Compound & System & Method & Remark & Result \\
\hline
α-cristobalite SiO2(101) with 4.9 single silanols per nm² & C atom (in a molecule with no bond to the surface; bonded to 2 H, O and C) of intact adsorbed BuOH, coverage 0.61 per nm² & PBEsol ΔSCF on r2SCAN+rVV10 geometries & not checked against measurements & core-level C 1s binding-energy shift (relative to C bonded to 2 H, O and C in gaseous BuOH) 0.14 eV \\
Ru(0001), with a full layer of H in fcc hollows & C atom (in C11H24N3Zr, which has no bond to the surface; bonded to 3 H and N; C-N 1.44 Å) of reacted ZrCp(NMe2)3 (turned into C11H24N3Zr (with H from the slab, with no bond to the surface)), coverage 0.99 per nm² & r2SCAN ΔSCF on r2SCAN+rVV10 geometries & not checked against measurements; other products may be lower; the hole is probably overscreened in this small cell; a charge-transfer final state, so the main line may lie higher & shift in carbon 1s binding energy from that of carbon bonded to 3 H and N in gaseous cyclopentadienyl tris(dimethylamino)zirconium, after addition of the adsorbate-free surface's work function 0.63 eV; final-state (screening) part of the C 1s shift (relative to C bonded to 3 H and N in gaseous ZrCp(NMe2)3, after adding the adsorbate-free surface's work function) -1.35 eV \\
bare Mo(110) & C atom (in C4H10Ga; bonded to 2 H, C and Ga, and to Mo of the surface) of reacted GaEt3 (split into C4H10Ga (on Mo) and C2H5 (on Mo)), coverage 0.89 per nm² & RPBE ΔSCF on r2SCAN+rVV10 geometries & not checked against measurements; other products may be lower & core-level C 1s binding-energy shift (relative to C bonded to 2 H, C and Ga in gaseous GaEt3, after adding the adsorbate-free surface's work function) -1.26 eV \\
hydroxylated monoclinic HfO2(-111), with 2.3 terminal OH and 2.3 bridging OH per nm² & C atom (in C8H25N4Sn; bonded to 3 H and N; one of 8 alike) of reacted Sn(NMe2)4 (turned into C8H25N4Sn (with H from the slab, on Hf and O)), coverage 0.76 per nm² & HSE06 ΔSCF on r2SCAN+rVV10 geometries & not checked against measurements; other products may be lower & ΔE$_{B}$(C 1s) vs. gas-phase Sn[N(CH3)2]4 (C bonded to 3 H and N) -0.36 eV \\